Computed values

formula & symmetry & method & remark & enthalpy of mixing ΔH_mix from the I41md end members NbN and TaN [meV atom⁻¹] \\
\hline
TaNbN2 & Pc & BLYP & doubtful: it includes the strain energy of another functional's geometry & -3.473 \\